Simulation summary

With harmonic phonons (r2SCAN, with PBEsol+U's Born charges), we obtain for Li<sub>4</sub>Ni<sub>3</sub>Ti<sub>3</sub>O<sub>7</sub>(TeO<sub>6</sub>)(TeO<sub>3</sub>) [Cm] a zero-point energy (ZPE) calculated with r2SCAN of 70.5 meV atom⁻¹, a r²SCAN maximum phonon frequency ω<sub>max</sub> of 785 cm^-1, a DFT (r2SCAN) frequency of the lowest-lying period-doubling lattice mode (imaginary taken as negative) of 46 cm^-1, an upper edge divided by lower edge of the lowest-frequency gap in the r2SCAN phonon spectrum (set to 1 without a gap) of 1 and a C<sub>V</sub> per unit volume at 298 K (r²SCAN, harmonic) of 2.895 MJ/(m³·K).